{"formula": "S-decorated O vacancy near the interface of amorphous SiO₂ on amorphous InGaZnO₄ (interface model 2)", "case": "distance from interface 2 into the amorphous InGaZnO₄: 1.3 Å", "xc": "TASK", "remark": "one site in one model; the glass itself may hold the carrier; includes a wider rearrangement of the stack; its depth differs with its charge; the same calculation in HSE06 missed its lab check", "+2/0 trap level above the valence band edge of amorphous InGaZnO₄ [eV]": 0.93}